DFT results

Cu5Si in P-62m, -2% strain applied along the [11-20] axis; HSE06 (remark: without LO-TO splitting); highest phonon wavenumber at q = 0 (without LO–TO splitting) 278 cm⁻¹